Relaxed structures from a DFT study of interstitial H at the Cd core of the 30° Shockley partial in CdTe (F-43m)

They can include metastable forms and reference structures, such as a clean host or a free molecule. Learned potentials proposed many of the starting structures, and made any amorphous part.

The defect in the perfect supercell (Cd288HTe288, charge -3), relaxed in r2SCAN:
577
Lattice="24.0947 -22.7167 0 24.0947 22.7167 0 0 0 18.5481" pbc="T T T"
Cd 26.802 -7.58 0.011
Cd 21.412 7.576 -0.002
Te 21.408 10.411 0.003
Cd 24.082 11.353 -0.001
Cd 16.044 11.501 0.017
Cd 18.597 15.096 0.01
Te 15.922 14.295 0.255
Te 36.029 -8.688 2.114
Cd 22.765 -18.927 2.311
Te 22.765 -16.089 2.311
Te 30.769 -16.113 2.309
Cd 17.405 -15.149 2.311
Cd 25.444 -15.14 2.312
Te 17.406 -12.309 2.311
Te 25.447 -12.302 2.311
Te 33.415 -12.349 2.32
Cd 20.085 -11.364 2.311
Cd 28.127 -11.35 2.319
Te 12.048 -8.524 2.312
Te 20.086 -8.524 2.31
Te 28.159 -8.513 2.321
Cd 14.727 -7.58 2.311
Cd 22.766 -7.578 2.31
Te 30.773 -4.758 2.3
Te 6.691 -4.738 2.312
Te 14.725 -4.74 2.31
Te 22.759 -4.738 2.31
Te 38.84 -4.612 2.257
Cd 9.368 -3.793 2.311
Cd 17.403 -3.795 2.309
Cd 25.44 -3.793 2.313
Cd 33.428 -3.772 2.272
Cd 41.532 -3.771 2.292
Te 1.334 -0.953 2.312
Te 9.368 -0.955 2.31
Te 17.403 -0.957 2.31
Te 25.435 -0.952 2.311
Te 33.46 -0.928 2.294
Te 41.51 -0.927 2.312
Cd 4.01 -0.009 2.312
Cd 12.046 -0.009 2.309
Cd 20.079 -0.005 2.311
Cd 28.115 -0.007 2.308
Cd 36.147 -0.005 2.321
Cd 44.182 0.009 2.311
Te 4.008 2.829 2.311
Te 12.046 2.828 2.309
Te 20.077 2.834 2.312
Te 28.109 2.835 2.312
Te 36.141 2.842 2.31
Te 44.182 2.848 2.311
Cd 6.685 3.769 2.311
Cd 14.724 3.775 2.311
Cd 22.753 3.784 2.313
Cd 30.786 3.784 2.313
Cd 38.819 3.783 2.312
Te 14.723 6.609 2.31
Te 22.751 6.623 2.317
Te 30.785 6.625 2.314
Te 38.821 6.624 2.312
Cd 9.349 7.544 2.311
Cd 17.396 7.57 2.307
Cd 25.427 7.57 2.316
Cd 33.463 7.569 2.313
Te 17.393 10.4 2.293
Te 25.427 10.409 2.318
Te 33.464 10.41 2.314
Cd 12.014 11.234 2.257
Cd 20.059 11.362 2.325
Cd 28.103 11.355 2.315
Cd 36.142 11.352 2.312
Te 20.076 14.197 2.294
Te 28.108 14.195 2.314
Cd 22.745 15.138 2.311
Cd 30.785 15.139 2.313
Te 22.751 17.979 2.314
Cd 25.424 18.924 2.314
Cd 30.878 -7.62 2.421
Cd 38.429 -7.348 2.917
H 37.393 -6.749 4.462
Te 24.101 -19.876 4.63
Cd 26.777 -18.921 4.63
Te 18.747 -16.09 4.63
Te 26.788 -16.081 4.629
Cd 21.425 -15.145 4.629
Cd 29.467 -15.114 4.628
Te 13.388 -12.309 4.631
Te 21.427 -12.306 4.629
Te 29.491 -12.278 4.627
Cd 16.066 -11.365 4.63
Cd 24.106 -11.359 4.628
Cd 32.15 -11.213 4.622
Te 16.067 -8.525 4.63
Te 24.108 -8.52 4.627
Te 32.413 -8.419 4.629
Cd 10.708 -7.579 4.63
Cd 18.746 -7.58 4.628
Cd 26.793 -7.583 4.624
Cd 35.536 -7.342 4.587
Te 10.708 -4.739 4.63
Te 18.742 -4.74 4.628
Te 26.78 -4.738 4.626
Te 42.829 -4.739 4.63
Te 34.749 -4.612 4.619
Cd 5.351 -3.792 4.63
Cd 13.386 -3.794 4.629
Cd 21.42 -3.792 4.627
Cd 29.468 -3.794 4.623
Cd 37.463 -3.788 4.595
Te 5.353 -0.953 4.63
Te 13.385 -0.956 4.629
Te 21.418 -0.952 4.629
Te 29.451 -0.951 4.627
Te 37.486 -0.923 4.64
Te 45.514 -0.95 4.63
Cd -0.001 -0.001 4.631
Cd 8.03 -0.008 4.63
Cd 16.064 -0.01 4.628
Cd 24.097 -0.004 4.628
Cd 32.13 -0.005 4.624
Cd 40.158 0.005 4.63
Te 8.03 2.83 4.629
Te 16.064 2.827 4.629
Te 24.092 2.836 4.631
Te 32.125 2.84 4.63
Te 40.164 2.847 4.631
Cd 10.709 3.777 4.629
Cd 18.738 3.784 4.63
Cd 26.77 3.782 4.63
Cd 34.803 3.784 4.63
Cd 42.84 3.787 4.631
Te 10.707 6.611 4.627
Te 18.733 6.621 4.632
Te 26.768 6.623 4.634
Te 34.803 6.626 4.631
Cd 13.384 7.567 4.627
Cd 21.408 7.572 4.634
Cd 29.444 7.571 4.632
Cd 37.481 7.567 4.631
Te 13.378 10.396 4.615
Te 21.41 10.409 4.638
Te 29.445 10.411 4.634
Cd 16.073 11.303 4.631
Cd 24.084 11.357 4.636
Cd 32.123 11.354 4.632
Te 24.09 14.196 4.634
Te 32.125 14.194 4.632
Cd 18.781 15.134 4.633
Cd 26.765 15.14 4.633
Te 26.769 17.98 4.631
Cd 21.405 18.924 4.632
Te 16.149 14.121 4.715
Cd 30.866 -7.621 6.825
Cd 22.757 -18.934 6.948
Te 22.763 -16.094 6.947
Te 30.784 -16.097 6.946
Cd 17.405 -15.149 6.949
Cd 25.441 -15.143 6.945
Te 17.406 -12.309 6.948
Te 25.447 -12.305 6.945
Te 33.445 -12.315 6.927
Cd 20.085 -11.364 6.947
Cd 28.127 -11.352 6.934
Te 12.047 -8.524 6.949
Te 20.087 -8.524 6.946
Te 28.153 -8.515 6.932
Cd 14.726 -7.58 6.947
Cd 22.766 -7.577 6.944
Te 30.773 -4.758 6.947
Te 38.806 -4.76 6.925
Te 6.691 -4.737 6.949
Te 14.725 -4.741 6.947
Te 22.758 -4.737 6.945
Cd 9.368 -3.793 6.949
Cd 17.403 -3.795 6.946
Cd 25.439 -3.792 6.939
Cd 41.466 -3.805 6.947
Te 9.369 -0.954 6.949
Te 17.403 -0.956 6.947
Te 25.434 -0.951 6.946
Te 41.495 -0.958 6.946
Te 1.338 -0.95 6.949
Cd 4.014 -0.003 6.948
Cd 12.047 -0.009 6.948
Cd 20.079 -0.005 6.946
Cd 28.114 -0.006 6.945
Cd 36.14 0.004 6.948
Cd 44.168 -0.01 6.948
Te 4.014 2.836 6.947
Te 12.046 2.828 6.949
Te 20.077 2.834 6.949
Te 28.108 2.836 6.949
Te 44.176 2.833 6.948
Cd 6.692 3.783 6.945
Cd 14.724 3.775 6.946
Cd 22.753 3.784 6.949
Cd 30.785 3.785 6.946
Cd 38.819 3.782 6.949
Te 14.724 6.609 6.946
Te 38.821 6.624 6.95
Cd 9.366 7.572 6.94
Cd 33.462 7.569 6.949
Cd 36.141 11.352 6.949
Te 22.755 17.981 6.949
Cd 25.428 18.927 6.949
Cd 38.824 -7.621 6.97
Cd 33.428 -3.771 6.965
Te 33.456 -0.927 6.957
Te 36.139 2.847 6.953
Te 22.75 6.623 6.953
Te 30.784 6.626 6.95
Cd 17.402 7.554 6.963
Cd 25.426 7.571 6.951
Te 17.402 10.386 6.972
Te 25.427 10.41 6.954
Te 33.463 10.41 6.951
Cd 12.037 11.3 6.953
Cd 20.068 11.355 6.958
Cd 28.103 11.356 6.952
Te 20.096 14.194 6.973
Te 28.108 14.196 6.952
Cd 22.765 15.139 6.963
Cd 30.784 15.14 6.95
Te 36.163 -8.598 7.053
Te 32.102 -8.518 9.248
Cd 26.8 -7.579 9.243
Cd 37.489 -3.807 9.238
Te 24.095 -19.881 9.267
Cd 26.772 -18.932 9.266
Te 18.744 -16.098 9.266
Te 26.775 -16.093 9.266
Cd 21.421 -15.15 9.265
Cd 29.453 -15.139 9.264
Te 13.387 -12.309 9.268
Te 21.425 -12.31 9.264
Te 29.457 -12.304 9.26
Cd 16.065 -11.365 9.266
Cd 24.104 -11.361 9.261
Cd 32.143 -11.353 9.256
Te 16.065 -8.526 9.266
Te 24.112 -8.521 9.258
Cd 10.707 -7.579 9.268
Cd 18.744 -7.581 9.263
Cd 34.775 -7.58 9.286
Te 10.708 -4.739 9.267
Te 18.742 -4.741 9.264
Te 26.767 -4.737 9.263
Te 34.801 -4.737 9.257
Te 42.83 -4.739 9.264
Cd 5.351 -3.789 9.267
Cd 13.386 -3.794 9.266
Cd 21.42 -3.79 9.262
Cd 29.447 -3.798 9.256
Te 13.386 -0.956 9.267
Te 21.416 -0.95 9.266
Te 29.445 -0.953 9.265
Te 37.476 -0.959 9.264
Te 45.51 -0.952 9.268
Te 5.353 -0.95 9.267
Cd 8.031 -0.003 9.266
Cd 16.064 -0.01 9.265
Cd 24.095 -0.004 9.263
Cd 32.118 0.01 9.27
Cd 40.152 -0.015 9.261
Te 8.031 2.835 9.265
Te 16.063 2.827 9.266
Te 24.091 2.837 9.268
Te 32.12 2.85 9.271
Te 40.157 2.83 9.266
Cd 10.708 3.786 9.265
Cd 18.741 3.776 9.272
Cd 26.769 3.784 9.266
Cd 34.8 3.786 9.27
Cd 42.833 3.777 9.266
Te 10.708 6.621 9.262
Te 18.741 6.612 9.282
Te 26.766 6.625 9.271
Te 34.801 6.627 9.27
Cd 13.393 7.552 9.272
Cd 21.414 7.571 9.274
Cd 29.443 7.571 9.268
Cd 37.481 7.567 9.268
Te 13.397 10.383 9.275
Te 21.413 10.408 9.279
Te 29.444 10.411 9.271
Cd 16.064 11.363 9.283
Cd 24.087 11.355 9.275
Cd 32.122 11.356 9.268
Te 16.078 14.194 9.325
Te 24.1 14.194 9.284
Te 32.123 14.195 9.27
Cd 18.744 15.136 9.288
Cd 26.773 15.142 9.274
Te 26.77 17.982 9.269
Cd 21.409 18.923 9.266
Cd 24.091 22.712 9.267
Cd 22.754 -18.938 11.585
Te 22.758 -16.098 11.585
Te 30.79 -16.093 11.582
Cd 17.402 -15.154 11.584
Cd 25.436 -15.148 11.583
Te 17.404 -12.313 11.584
Te 25.437 -12.31 11.582
Te 33.467 -12.306 11.582
Cd 20.083 -11.367 11.582
Cd 28.118 -11.362 11.577
Te 12.049 -8.524 11.586
Te 20.083 -8.527 11.58
Te 28.105 -8.523 11.58
Te 36.146 -8.528 11.585
Cd 14.728 -7.58 11.585
Cd 22.762 -7.58 11.571
Cd 30.785 -7.579 11.572
Cd 38.825 -7.584 11.638
Te 6.692 -4.736 11.586
Te 14.726 -4.741 11.585
Te 22.754 -4.74 11.581
Te 30.784 -4.736 11.578
Te 38.813 -4.741 11.576
Cd 9.369 -3.791 11.585
Cd 17.404 -3.797 11.582
Cd 25.431 -3.791 11.58
Cd 33.466 -3.792 11.572
Cd 41.49 -3.802 11.587
Te 1.337 -0.95 11.586
Te 9.369 -0.952 11.585
Te 17.404 -0.959 11.582
Te 25.429 -0.95 11.583
Te 41.491 -0.957 11.584
Te 33.459 -0.948 11.581
Cd 4.013 -0.003 11.585
Cd 12.047 -0.005 11.584
Cd 20.08 -0.005 11.587
Cd 28.107 -0.004 11.579
Cd 36.141 -0.013 11.581
Cd 44.166 -0.011 11.586
Te 4.016 2.836 11.585
Te 12.046 2.833 11.583
Te 20.078 2.834 11.594
Te 28.105 2.837 11.585
Te 36.139 2.832 11.584
Te 44.172 2.831 11.585
Cd 6.694 3.786 11.584
Cd 14.726 3.773 11.586
Cd 22.754 3.784 11.588
Cd 30.78 3.789 11.588
Cd 38.817 3.775 11.584
Te 14.73 6.608 11.59
Te 22.752 6.623 11.594
Te 30.782 6.629 11.588
Te 38.819 6.617 11.585
Cd 9.374 7.574 11.582
Cd 17.402 7.571 11.598
Cd 25.428 7.57 11.591
Cd 33.461 7.573 11.586
Te 17.399 10.407 11.606
Te 25.428 10.41 11.595
Te 33.463 10.412 11.587
Cd 12.055 11.351 11.582
Cd 20.073 11.356 11.6
Cd 28.104 11.357 11.59
Cd 36.142 11.353 11.586
Te 20.082 14.194 11.611
Te 28.107 14.196 11.595
Cd 22.754 15.14 11.601
Cd 30.784 15.141 11.589
Te 22.751 17.98 11.587
Cd 25.426 18.926 11.587
Te 24.094 -19.883 13.904
Cd 26.771 -18.934 13.903
Te 18.74 -16.1 13.903
Te 26.775 -16.095 13.902
Cd 21.417 -15.153 13.902
Cd 29.454 -15.144 13.902
Te 13.388 -12.311 13.904
Te 21.418 -12.313 13.902
Te 29.452 -12.307 13.9
Cd 16.066 -11.366 13.903
Cd 24.097 -11.366 13.9
Cd 32.132 -11.355 13.901
Te 16.069 -8.527 13.903
Te 24.084 -8.526 13.898
Te 32.12 -8.517 13.895
Cd 10.71 -7.578 13.904
Cd 18.749 -7.583 13.902
Cd 26.759 -7.575 13.891
Cd 34.805 -7.578 13.886
Te 10.709 -4.739 13.903
Te 18.741 -4.743 13.902
Te 26.769 -4.735 13.898
Te 34.794 -4.735 13.895
Te 42.826 -4.741 13.91
Cd 5.351 -3.79 13.904
Cd 13.386 -3.793 13.903
Cd 21.418 -3.796 13.902
Cd 29.45 -3.789 13.895
Cd 37.478 -3.804 13.896
Te 5.354 -0.951 13.903
Te 13.386 -0.955 13.902
Te 21.418 -0.956 13.904
Te 37.474 -0.957 13.903
Te 45.507 -0.954 13.905
Te 29.443 -0.947 13.899
Cd 8.03 -0.002 13.903
Cd 16.067 -0.015 13.901
Cd 24.095 -0.005 13.903
Cd 32.122 -0.005 13.898
Cd 40.151 -0.014 13.904
Te 8.032 2.836 13.902
Te 16.069 2.822 13.9
Te 24.092 2.835 13.906
Te 32.121 2.838 13.902
Te 40.154 2.83 13.903
Cd 10.71 3.785 13.902
Cd 18.739 3.793 13.911
Cd 26.768 3.782 13.905
Cd 34.798 3.785 13.897
Cd 42.831 3.775 13.904
Te 10.709 6.622 13.902
Te 18.734 6.631 13.924
Te 26.768 6.622 13.908
Te 34.801 6.626 13.903
Cd 13.387 7.573 13.902
Cd 21.412 7.573 13.913
Cd 29.443 7.574 13.906
Cd 37.481 7.565 13.903
Te 13.389 10.405 13.903
Te 21.41 10.411 13.922
Te 29.445 10.413 13.908
Cd 16.066 11.364 13.927
Cd 24.085 11.357 13.914
Cd 32.123 11.356 13.907
Te 24.083 14.196 13.926
Te 32.127 14.195 13.906
Cd 18.726 15.131 13.928
Cd 26.759 15.14 13.913
Te 26.77 17.98 13.904
Cd 21.404 18.92 13.906
Cd 24.088 22.71 13.904
Te 16.05 14.2 13.973
Cd 22.753 -18.939 16.222
Te 22.755 -16.099 16.221
Te 30.79 -16.095 16.221
Cd 17.403 -15.151 16.222
Cd 25.433 -15.15 16.22
Te 17.405 -12.311 16.222
Te 25.432 -12.312 16.219
Te 33.465 -12.308 16.219
Cd 20.084 -11.366 16.222
Cd 28.113 -11.366 16.221
Te 12.05 -8.525 16.223
Te 20.087 -8.526 16.223
Te 28.085 -8.527 16.209
Te 36.16 -8.525 16.176
Cd 14.728 -7.581 16.221
Cd 22.767 -7.581 16.229
Cd 30.758 -7.577 16.204
Te 38.814 -4.76 16.204
Te 6.691 -4.737 16.223
Te 14.725 -4.741 16.221
Te 22.755 -4.74 16.221
Te 30.78 -4.735 16.212
Cd 9.368 -3.792 16.222
Cd 17.404 -3.797 16.221
Cd 25.433 -3.793 16.218
Cd 33.464 -3.793 16.22
Cd 41.48 -3.798 16.235
Te 1.337 -0.952 16.222
Te 9.369 -0.953 16.221
Te 17.404 -0.958 16.222
Te 25.432 -0.952 16.221
Te 41.49 -0.955 16.224
Te 33.458 -0.948 16.215
Cd 4.013 -0.004 16.222
Cd 12.047 -0.007 16.221
Cd 20.08 -0.007 16.221
Cd 28.11 -0.006 16.223
Cd 36.132 0.007 16.212
Cd 44.166 -0.012 16.225
Te 4.016 2.835 16.221
Te 12.047 2.83 16.22
Te 20.079 2.832 16.223
Te 28.107 2.836 16.223
Te 36.137 2.847 16.217
Te 44.171 2.831 16.223
Cd 6.694 3.785 16.221
Cd 14.729 3.767 16.216
Cd 22.755 3.783 16.226
Cd 30.782 3.788 16.218
Cd 38.819 3.78 16.222
Te 14.733 6.601 16.207
Te 22.753 6.622 16.23
Te 30.784 6.628 16.223
Te 38.82 6.621 16.222
Cd 9.374 7.573 16.224
Cd 17.392 7.601 16.241
Cd 25.429 7.569 16.227
Cd 33.463 7.569 16.223
Te 25.429 10.408 16.23
Te 33.464 10.409 16.224
Cd 12.049 11.358 16.229
Cd 20.058 11.364 16.235
Cd 28.104 11.356 16.228
Cd 36.143 11.352 16.222
Te 28.11 14.195 16.227
Cd 22.722 15.137 16.243
Cd 30.786 15.141 16.224
Te 22.755 17.978 16.221
Cd 25.429 18.924 16.222
Te 17.379 10.437 16.267
Te 20.046 14.201 16.263
Cd 38.867 -7.62 16.371
Cd 34.733 -7.596 18.433
Te 24.095 -19.884 18.539
Cd 26.771 -18.935 18.538
Te 18.744 -16.094 18.541
Te 26.77 -16.097 18.538
Cd 21.422 -15.148 18.541
Cd 29.448 -15.143 18.537
Te 13.388 -12.309 18.541
Te 21.425 -12.309 18.541
Te 29.447 -12.309 18.538
Cd 16.066 -11.365 18.541
Cd 24.104 -11.36 18.542
Cd 32.133 -11.357 18.542
Te 16.067 -8.525 18.54
Te 24.114 -8.521 18.545
Te 32.061 -8.523 18.526
Cd 10.709 -7.579 18.541
Cd 18.745 -7.581 18.54
Te 42.842 -4.759 18.531
Te 10.708 -4.74 18.54
Te 18.743 -4.741 18.54
Te 26.767 -4.739 18.537
Te 34.795 -4.748 18.528
Cd 5.35 -3.791 18.542
Cd 13.386 -3.794 18.539
Cd 21.421 -3.792 18.54
Cd 29.448 -3.8 18.538
Cd 37.465 -3.773 18.489
Te 5.352 -0.952 18.541
Te 13.386 -0.956 18.539
Te 21.418 -0.953 18.541
Te 29.448 -0.954 18.537
Te 45.511 -0.956 18.541
Te 37.467 -0.929 18.529
Cd 8.03 -0.006 18.539
Cd 16.064 -0.01 18.54
Cd 24.096 -0.006 18.541
Cd 32.121 0.01 18.529
Cd 40.151 -0.009 18.543
Te 8.03 2.831 18.539
Te 16.063 2.827 18.54
Te 24.093 2.835 18.544
Te 32.121 2.849 18.536
Te 40.157 2.837 18.541
Cd 10.708 3.781 18.538
Cd 18.738 3.78 18.54
Cd 26.771 3.783 18.543
Cd 34.802 3.785 18.541
Cd 42.834 3.781 18.541
Te 10.709 6.615 18.541
Te 18.74 6.617 18.542
Te 26.769 6.622 18.546
Te 34.803 6.626 18.542
Cd 13.398 7.543 18.523
Cd 29.445 7.57 18.544
Cd 37.481 7.568 18.541
Te 13.418 10.366 18.506
Te 29.446 10.41 18.545
Cd 32.124 11.354 18.543
Te 24.094 14.193 18.545
Te 32.126 14.194 18.543
Cd 26.767 15.141 18.543
Te 26.768 17.981 18.543
Cd 21.409 18.916 18.538
Cd 24.09 22.709 18.54
